trigonal Cd$_{2}$SSe (space group P3m1) | PBEsol | formation energy -0.58 eV per atom
monoclinic YScAlN$_{3}$ (space group C2/m) | PET-OMAD-S (machine-learned potential) | formation energy -1.61 eV per atom